Calculations on Gd at the Al position (Gd_Al) in GaAl₃P₄ in P4̄3m, No. 215 (ordered alloy, under the most favorable growth conditions for the defect, Δμ_Gd = -2.64 eV and Δμ_Al = -0.44 eV relative to the elemental phases) with r²SCAN with HSE06 band edges (remark: the guest's 4f shell is frozen; not checked against measurements) yield an E_form at the VBM (q = 0) of 2.45 eV and a defect formation energy at mid-gap of 2.45 eV. Calculations on the reaction Pt(CH3)2(CO)2* → Pt(CH2)(CH3)(CO)2* + H* on Si-terminated PtSi(011) (axes b < a < c) precovered with 5.7 Cl per nm² (1.58 nm² cell) with rev-vdW-DF2 (remark: this method missed its lab check on clean surfaces' barriers; the surface itself rearranges) yield a forward barrier Ea,fwd, referenced to the adsorbed reactant of 1.65 eV and a saddle-point energy with respect to the gaseous reactant of 1.27 eV. With RPBE, we obtain for the O–vacancy complex (Oᵢ–V_Al) in Ni₂Al₃ in P3̄m1, No. 164 (Al vacancy on the 2d site) (remark: not checked against measurements; a lower pair with a displaced host atom isn't counted; only metastable, as the same atoms are lower as a pair) a formation energy above that of the most favorable O site, at the Ni-rich extreme where the formation energy of a native defect falls to zero of 2.03 eV, a formation energy above that of the most favorable O site, at the Al-rich extreme where the formation energy of a native defect falls to zero of 3.30 eV and a relative formation energy of O (most stable site = 0) at chemical potentials midway between the two limits of 2.56 eV. Calculations on SiH₂I₂* dissociation to SiHI₂* and H* on N(CH₃)₂-precovered (3.7 nm⁻²), Si-terminated C54-TiSi₂(111) (slab area 1.36 × 10⁻¹⁴ cm² per cell) with rev-vdW-DF2 (remark: this method missed its lab check on clean surfaces' barriers; the layer rearranges into a higher form than its reference, and a lower one may exist) yield an Ea,rev (from separately adsorbed products) of 1.51 eV. With DD-PBE0 on HSE06 geometries, we obtain for the Sn–Cu complex (Sn_Hf–Cuᵢ) in monoclinic HfO₂ (charge +2, spin 1/2, about C1 symmetry, nucleus: O with 1 Cu at 1.93 Å, 2 Hf at 2.14 to 2.22 Å and 1 Sn at 2.15 Å, 1.93 Å from the atom with the most spin) an a_iso(¹⁷O) of -39.8 MHz, an anisotropic ¹⁷O hyperfine coupling constant b (A∥ = a + 2b) of -16.0 MHz, a ¹⁷O nuclear quadrupole coupling e²Qq/h of 3.76 MHz and a local spin population from Voronoi analysis of 0.088 electrons. With DD-r²SCAN, we obtain for Co on Ti's site in anatase TiO2 in I41/amd (net spin 3 μB at charge 0 and 4 μB at charge -1, in a metastable form at charge 0) (remark: the same atoms are lower as another defect) a total mass-weighted distortion ΔQ (0/-1) of 2.72 amu^½ Å and a largest atomic displacement between the 0 and -1 charge states of 0.27 Å. With PBEsol ΔSCF on r²SCAN+rVV10 geometries, we obtain for a surface Ga atom (bonded to 3 As, and to N of the adsorbate; 0.3 Å below the adsorbate-free surface's top heavy atom; one of 2 alike) beside intact adsorbed Ti(NMe2)4 on GaAs(110) (clean surface) (at a coverage of 0.74/nm²) (remark: its lab check passed, but had no case like this; its calibration, in a metal, may not carry over) a Ga 2p3/2 BE (vs. E_vac of the adsorbate-free surface, one-point calibration to experiment) of 1121.57 eV. With r²SCAN with semicore states, we obtain for a Zn atom (bonded to 4 O at 1.92 to 2.08 Å) in amorphous In-Ga-Zn-O (In:Ga:Zn = 1:4:1) (quenched, defect-free, sample ID 6) (remark: such values missed their lab check; a learned potential made the glass) a C_Q(⁶⁷Zn) of -24.0 MHz. With r²SCAN+rVV10//rev-vdW-DF2, we obtain for SiBr₂N(CH₃)₂* → N(CH₃)₂* + SiBr₂* on the Si-terminated HfSi(210) surface (b < c < a) (remark: not checked against measurements; a bond is so stretched that an adsorbate may be little more than its pieces) an energy of reaction with all species adsorbed separately of -0.06 eV. With GGA-PBEsol, we obtain for anatase TiO2 with 1 Nd for Ti and 1 Ta for Ti in 16 formula units (lowest arrangement found, stress-free, space group P1, the ideal anatase cell's axes a ≤ b) (remark: not checked against measurements; functionals disagree on whether it's polar; the cell is polar, so this may be a frozen ferroelectric's response; includes local shifts around the defects) an ionic dipole moment per unit volume from formal charges of 5.7 μC/cm2. Calculations on the loss of one H atom from adsorbed HCOOH to the Ir(111) surface, leaving HCOO* and H*, at a CH₂CHCH₂ precoverage of 2.9 per nm² (slab area 1.03 × 10⁻¹⁴ cm² per cell) with harmonic transition-state theory on optB88-vdW//rev-vdW-DF2 (remark: the same calculation in rev-vdW-DF2 missed its lab check on clean surfaces' barriers; any barrier to entering the layer is left out) yield a common logarithm of the reaction probability per surface collision from the gas phase at 300 °C, layer blocking not included of 0.0. With HSE06-D3(BJ)//r²SCAN+rVV10, we obtain for the etch step (*Si)(*SiF)SiF2 + F2(g) → (*Si)SiF3 + *SiF2 (F2 breaking the Si-Si chain bond; once the site has reacted with 1 F2) on Si(110), with one F on each top Si atom (1.25 nm² cell) (remark: its k-points omit Γ, so the gap may be too wide) a calculated HOMO–LUMO gap of the thin slab before the step, including surface states of 2.45 eV, a vacuum-referenced highest occupied eigenvalue of the slab prior to the step of -7.44 eV, an energy of the lowest unoccupied state of the initial slab, referenced to vacuum of -4.99 eV and a calculated energy gap Eg of the thin slab with its surface states at the transition state of 1.62 eV. With HSE, we obtain for Bi at the Sn position (Bi_Sn) in rutile SnO₂ in P4₂/mnm, No. 136 (total magnetic moment 0 μB for q = +1 and 1 μB for q = 0) (remark: such values missed their lab check) a relaxation energy in charge state +1, from the equilibrium geometry of charge state 0 of 0.96 eV, a SHR in charge state +1, from the geometry of charge state 0 of 15, an effective mode energy in charge state +1, one-dimensional +1/0 configuration coordinate of 59 meV, an effective mode energy in charge state 0, one-dimensional +1/0 configuration coordinate of 53 meV and an emission FWHM at 0 K for hole capture in charge state 0 of 0.57 eV. With HSE06 on r²SCAN geometries, we obtain for an O atom (bonded to 3 In and 1 Ga; 2.85 Å from the defect) at an O vacancy holding one H (charge -1; as H on metal; the missing O was bonded to 3 In and 1 Ga; nearest metals Ga at 1.7 Å, In at 1.9 Å, In at 2.4 Å, In at 2.5 Å and In at 3.6 Å) in amorphous indium-gallium oxide (3:1 In:Ga) (remark: such values missed their lab check; a learned potential made the glass; it may ionize in a larger cell; metals trap two of the electrons, and in HSE06 such forms are almost never as stable as charge +1; the sign means little, as η is near 1) an oxygen-17 quadrupolar coupling C_Q of -2.62 MHz. Calculations on nickel interstitial in hydrogenated SiCN glass, 39 at.% hydrogen (net charge 0, mean of per-cell minimum-energy sites) with PBEsol on r²SCAN geometries (remark: not checked against measurements; the glass is a bond-switching model) yield an insertion energy relative to bulk Ni of 1.24 eV. Calculations on one F atom replacing one O atom in amorphous In-Ga-Zn oxide (In:Ga:Zn atomic ratio 5:1:3) (O site coordinated by one Ga (1.92 Å), one Zn (2.14 Å) and two In (2.26, 2.28 Å) in the pristine host) with HISS (remark: a learned potential made the glass; not checked against measurements; one site in one model) yield a Fermi level, counted upwards from the conduction band minimum, at which the ion takes two electrons and parts into a neutral O vacancy and a distant ion (charge +1) of 0.75 eV.